First-principles data

r2SCAN+rVV10 gives Heusler Co2MnGe(110) on tetragonal AlGaAs2(100) [zincblende (110)] a shortest interatomic distance across the interface of 2.33 Å and a potential step due to the interface dipole of 0.554 eV.